GaS (C2/m), (20-1) surface by r²SCAN+rVV10 => surface energy 0.13 J m⁻²
ZrTiNb (P3m1, no. 156) by r²SCAN => net spin moment 0.00 μB/atom
Na$_2$AlNbO$_5$ (101) (Ima2, no. 46) by r²SCAN => surface energy 1.20 J m⁻²
MgInAlS$_4$ (I-4, no. 82) by r²SCAN => theoretical band gap 2.55 eV
TiW$_3$ (R-3m, no. 166) by r²SCAN (remark: the magnetic order is undecided) => net spin moment 0.00 μB/atom
Zr$_3$Pd (Cmcm, no. 63) by r²SCAN => K$_0$ 108 GPa
Ta$_4$C$_3$SCl (R3m, no. 160) by r²SCAN with spin-orbit coupling => average spin splitting at the Fermi level (r2SCAN) 110 meV
Mg3HgPo4 (Pmn21), temperature: 300 by r²SCAN+rVV10 => highest principal lattice thermal conductivity (LTC) at 300 K from an r2SCAN phonon BTE calculation 0.67 W/(m·K), isotopically pure average lattice thermal conductivity at 300 K (r2SCAN, BTE) 0.59 W/(m·K), 4-phonon to total scattering rate ratio τ$_{4ph}$⁻¹/τ$_{tot}$⁻¹ for heat-carrying modes at 300 K (r2SCAN with dispersion correction) 31 %, phonon mean free path at 50% cumulative lattice thermal conductivity at 300 K (BTE, r2SCAN) 11.2 nm, a-axis lattice thermal conductivity at 300 K (r2SCAN, phonon BTE) 0.59 W/(m·K), lattice thermal conductivity along the b axis at 300 K (BTE, r2SCAN) 0.51 W/(m·K)
SnGeO$_3$ (R-3, no. 148) by HSE06 => E$_f$ -1.55 eV per atom
Li2Ti2NbPd2AuCdAl2 (Imm2) by B3LYP => theoretical band gap 1.15 eV
TiWO5 (P4/n) by r²SCAN+U, of the electrons alone, at long wavelengths => birefringence Δn 0.321, index of refraction (n) 2.194
TlCuSe$_4$ (P2$_1$/c, no. 14) by DD-r²SCANH with spin-orbit coupling => theoretical band gap 1.13 eV
PbSnS$_2$ (P2$_1$/m, no. 11) by HSE06 => theoretical E$_g$^dir 1.54 eV
Na$_5$C$_4$S$_2$ (Cmcm, no. 63) by r²SCAN => average volume per atom 17.4 Å³ per atom
Au$_3$InO$_6$ (C2/m, no. 12) by r²SCAN => net spin moment 0.00 μB/atom
BeO (Pnma), (100) surface by r²SCAN+rVV10 => surface energy 1.33 J m⁻²